[DFT-r2SCAN] beta-MnS in F-43m: volumetric mass density = 3.40 g/cm3, signed distance to the hull of all other phases (positive above) = -99 meV/atom, cohesive energy per atom = 4.21 eV per atom; vs observed: density = 3.265 g/cm³ (cubic, F-43m, theoretical (X-ray) density); MnS (NaCl type, Fm-3m): cohesive energy = 182.6 kcal/mol
[DFT-r2SCAN] LiMg3Ga3Te8 in P-4: G-modulus = 15 GPa, Young's modulus = 40 GPa
[DFT-r2SCAN] NiZnSn in F-43m: bulk modulus K = 109 GPa
[r2SCAN+rVV10] Rb2GdScO4 in Pbcn: volumetric mass density = 5.70 g/cm3, signed distance to the hull of all other phases (positive above) = 19 meV/atom, cohesive energy per atom = 5.64 eV per atom
[a learned potential, on a structure that the potential relaxed and DFT didn't] W2AlB4 in Immm: volume of the MLFF-optimized structure without DFT optimization = 9.42 Å3/atom, formation energy from a machine-learning potential on its own relaxed structure without DFT relaxation = -0.158 eV per atom, MLIP energy above competing phases (MLIP-relaxed structure, no DFT relaxation) = 123 meV/atom
[DFT-r2SCAN] RbNaGe2O5 in P21/c, (001) surface: surface formation energy = 0.34 J/m2
[DFT-r2SCAN] MgHgAl in P-3m1: theoretical energy band gap = 0.00 eV
[DFT-r2SCAN] Ag2MgGeS4 in I-42m: E_f = -0.63 eV per atom
[DFT-r2SCAN] Cu2InAlSeS3 in P1: ionisation energy of a hydrogen-like donor = 26.8 meV, effective Bohr radius of a hydrogenic donor = 27.5 Å, static relative permittivity εr screening a point charge = 9.7
[DFT-HSE06] CaInS2Cl in P3m1: theoretical minimum direct band gap = 2.30 eV, theoretical band gap in the presence of spin-orbit coupling = 2.27 eV, volumetric mass density = 3.02 g/cm3, signed distance to the hull of all other phases (positive above) = 17 meV/atom
[r2SCAN+U] Mg3CdV4F16(110) surface in Cmm2: surface formation energy = 0.84 J/m2
[r2SCAN+rVV10] Ta2VO6 in P42/mnm: G-modulus = 93 GPa, Young's modulus = 244 GPa
[DFT-HSE06] BaIr2P2 in C2/c: theoretical energy band gap = 0.00 eV
[DFT-r2SCAN] Ba3Ga3Sn2SbO14 in P321: volumetric mass density = 5.64 g/cm3, signed distance to the hull of all other phases (positive above) = 77 meV/atom, cohesive energy per atom = 4.96 eV per atom
[DFT-r2SCAN] FeTiN2 in R3m: E_f = -0.99 eV per atom
[r2SCAN+rVV10, without spin-orbit coupling, at 300 K] As2S3 in I213: electron effective mass for density of states calculations = 3.05 m0, valence-band DOS effective mass = 8.06 m0
[DFT-r2SCAN] PdBi2 in Fm-3m: G-modulus = 22 GPa, Young's modulus = 60 GPa
[DFT-HSE06] Nd2O2(CO3) in Cmcm (remark: 4f levels left out): theoretical energy band gap = 5.54 eV
[r2SCAN+rVV10] Ba2Sn2Bi(151) surface in Cmmm: work function = 2.86 eV
[DFT-r2SCAN] Cu6Si in R-3m, (11-20) surface: surface formation energy = 1.47 J/m2
[DFT-r2SCAN] Pd18P23S13 in P1: G-modulus = 28 GPa, Young's modulus = 75 GPa
[r2SCAN+U] Tl2Mo3O12(01-12) surface in R-3, on: cation: adsorption energy of H2O at a cation site = -1.10 eV, adsorption energy of NH3 at a cation site = -1.47 eV, relative energy of adsorption ΔEad(H2O) − ΔEad(NH3) at a surface metal or metalloid ion = 0.37 eV
[DFT-r2SCAN] Ti3Ga2N2 in P-3m1, nonmagnetic calculation: atomic volume = 12.8 Å3/atom
[r2SCAN+D4] GeSeS in C2/c: bulk modulus K = 16 GPa
[DFT-r2SCAN] Ta4C5 in I4/m (remark: the magnetic order is undecided): maximum local magnetic moment = 0.23 Bohr magnetons, net magnetization = 0.00 T, spin polarization ratio at the Fermi energy (absolute value) = 0.00 %, E(lowest non-FM order) − E(FM) = -4 meV per magnetic atom
[DFT-r2SCAN] Ta3S4 in P63/m: volumetric mass density = 8.30 g/cm3, signed distance to the hull of all other phases (positive above) = 22 meV/atom, cohesive energy per atom = 6.24 eV per atom, DOS at EF = 0.44 per eV per atom
[r2SCAN+rVV10] alpha-SnS in Pnma: signed distance to the hull of all other phases (positive above) = 30 meV/atom
[DFT-r2SCAN] AcNiO3 in Pm-3m: G-modulus = 112 GPa, Young's modulus = 281 GPa
[DFT-r2SCAN] Sc9Co3Sn4 in Pm-3m: net magnetization = 0.06 μ_B/atom
[DFT-r2SCAN] Be2SnSiAs4 in I-4: G-modulus = 53 GPa, Young's modulus = 129 GPa
[RPBE] RbNa2Pd3P2(0001) surface in R-3m (remark: relaxed again to a volume 8% larger than its try's): ΔE_H (RPBE) = -0.07 eV
[r2SCAN+rVV10] LiW3Si6 in P4/nmm: E_f = -0.25 eV per atom